DFT results

At the HSE06+D3 level, Ca2CdSb2 [Pnma, orthorhombic] shows a net spin moment of 0.00 μB per atom.
According to DFT-HSE06, MgBe5N4 [P63mc] has a net spin moment of 0.00 μB per atom.
According to DFT-r2SCAN, NaBiP2Se6 [P2_1, monoclinic] has a net spin moment of 0.00 μB per atom.
At the HSE06+D3 level, ordered Sr0.5Ca0.5In2SbAs [P-3m1, trigonal] shows a net spin moment of 0.00 μB per atom.
According to DFT-PBEsol, TiTc2Ga [Fm-3m, cubic] has a net spin moment of 0.00 μB per atom.
According to DFT-r2SCAN, Y2InGa3O9 [P6_3cm, hexagonal] has a net spin moment of 0.00 μB per atom.
At the r2SCAN+U level, NiF3 [C2/c] shows a net spin moment of 0.25 μB per atom.
According to DFT-r2SCAN, MnTa2Si4N9 [P3m1, trigonal] has a net spin moment of 0.24 μB per atom.
According to DFT-r2SCAN, GeSb3O6 [P2_1, monoclinic] has a net spin moment of 0.00 μB per atom.
According to r2SCAN+rVV10, monoclinic ZrO2 [P2_1/c, monoclinic] has a net spin moment of 0.00 μB per atom.
At the DFT-r2SCAN level, Li3Hf2TaIr2PtGa2Si [Cm, monoclinic] shows a net spin moment of 0.00 μB per atom.
According to r2SCAN+rVV10, NaVMoO6 [P1, triclinic] has a net spin moment of 0.00 μB per atom.